compound	system	method	remark	desorption energy of the etch product [eV]
α-AlF3(01-12) at the pentacoordinated surface site	reaction Al(TMEDA)* + 3 F* → Al vacancy + AlF3(TMEDA)(g) (TMEDA = tetramethylethylenediamine) at a top Al atom (originally bonded to 5 F), 1.92 nm² supercell	HSE06-D3(BJ)//r²SCAN+rVV10	not checked against measurements	5.67